Crystal & Space group & System & Functional & Remark & Result \\
\hline
Y₂HPO₂ & Cmcm, #63 & - & r2SCAN+D4 & - & density 4.62 g/cc \\
Si2C5 & Pna21 & - & r2SCAN & - & highest piezoelectric coupling k² for thickness-longitudinal vibration 7.7 %; maximum longitudinal piezoelectric coefficient d_33 18.4 pC/N; piezoelectric coefficient e_33 along the direction of its maximum 0.54 C/m²; highest e31,f of a substrate-clamped film 0.51 C/m²; maximum longitudinal piezoelectric voltage coefficient 220.1 mV m/N; maximum piezoelectric energy-harvesting FOM (e31,f)²/(ε_0ε_r) 3.2 GPa \\
Mg3VO4 & R-3m & - & r2SCAN+U & without scattering by spins & κ_L along a at 300 K (BTE, r2SCAN+U) 32.65 W m⁻¹ K⁻¹; κ_lat,b (300 K, BTE, r²SCAN+U) 32.65 W m⁻¹ K⁻¹; κ_ph ∥ c (300 K, BTE, r2SCAN with Hubbard U) 21.35 W m⁻¹ K⁻¹; largest principal value of the r2SCAN+U BTE lattice thermal conductivity tensor at 300 K 32.65 W m⁻¹ K⁻¹; orientation-averaged κ_ph at 300 K with all elements monoisotopic (Boltzmann transport, r2SCAN with a Hubbard U correction) 31.33 W m⁻¹ K⁻¹ \\
CrMnSi4 & P6222 & - & r2SCAN & - & density 5.25 g/cc; E_hull (compound itself excluded from the hull) 71 meV/atom; E_coh 4.41 eV per atom; N(E_F) 0.19 per eV per atom \\
Ca3Hg3Sb4 & I-43d & temperature: 300, bands: hse06, doping: 19 & Boltzmann transport at a constant relaxation time (r2SCAN's bands fitted to HSE06's, with spin-orbit coupling) & - & S (n_e = 10¹⁹ cm⁻³, T = 300 K, constant τ) -215 μV K⁻¹; conductivity effective mass m*_c for 10¹⁹ cm⁻³ n-type doping at 300 K 0.16 m_e; Fermi surface complexity factor at an electron concentration of 10¹⁹ cm⁻³ and 300 K 5.5; power factor S²σ at optimal electron doping at 300 K for a relaxation time of 10 fs 9.4 μW/(cm K²); doping-optimised n-type power factor along the most favourable axis at 300 K for a 10 fs scattering time 9.4 μW/(cm K²); ratio of the maximum n-type power factor along the best axis to the worst-axis power factor at the same carrier concentration and 300 K 1.0 \\
Ga₂GeTe₂ & R3m, #160 & temperature: 300 & derived from AMSET without the carriers' screening of phonons (r2SCAN's bands fitted to HSE06's, with spin-orbit coupling), and from the phonons' Boltzmann equation (r2SCAN+rVV10) & - & peak n-type ZT at 600 K with the lattice thermal conductivity scaled from 300 K 0.3 \\
osmium trioxide (OsO₃) & Pm-3m, #221 & - & r2SCAN & - & cell volume per atom 13.0 A^3/atom \\
Dy₂Al₂TeSe₅ & Amm2, #38 & - & r2SCAN+D4 & - & ΔE_f -1.43 eV per atom \\
CaBeGe & P6₃/mmc, #194 & - & r2SCAN & - & min. mode Gruneisen parameter at Γ (wavenumbers over 50 cm⁻¹) 0.52; highest Γ-point phonon frequency without LO–TO splitting 437 cm^-1; bulk modulus K under hydrostatic loading 62 GPa \\
MgIn₃AsSe₄ & R3m, #160 & - & r2SCAN+rVV10 & - & density 4.64 g/cc; E_hull (compound itself excluded from the hull) 40 meV/atom; E_coh 3.38 eV per atom \\
Ca₂FeOsO₆ & P2₁, #4 & gap: own, wavelength: 589, thickness: 50 & r2SCAN+U with independent particles and r2SCAN+U's gap, at long wavelengths & - & static refractive index in the independent-particle approximation 2.68; long-wavelength birefringence in the independent-particle approximation 0.057 \\
Zr₃SeS₅ & Pnma, #62 & - & r2SCAN+rVV10 & - & density 4.05 g/cc; E_hull (compound itself excluded from the hull) 14 meV/atom; E_coh 5.75 eV per atom \\
La₂Zn₃Al₅ & P4mm, #99 & spin-orbit: if heavy & phonons alone in r2SCAN, at 300 K & - & r2SCAN electron-phonon resistivity at 300 K, SOC-corrected where applicable 22.93 μΩ cm; electron MFP at 300 K (r²SCAN, incl. SOC correction if any) 13.5 nm \\
CaB2C16 & Cm & - & r2SCAN, quasi-harmonic to first order & - & r2SCAN-calculated average linear thermal expansivity at T = 300 K 1.7 ×10⁻⁶ K⁻¹; r2SCAN average linear TEC in the range 300–1000 K 3.4 ×10⁻⁶ K⁻¹; r2SCAN Grüneisen parameter γ at 300 K 0.12; constant-volume thermal pressure coefficient at 300 K from the r2SCAN functional 0.16 MPa/K \\
CuMgHg₂GaTe₅ & C222₁, #20 & (010)-oriented surface & r2SCAN+rVV10 & - & valence band maximum below the vacuum level 5.07 eV \\
Ti₂O₂Te & P4₂/nmc, #137 & - & r2SCAN+U & - & net magnetization 0.40 μ_B/atom \\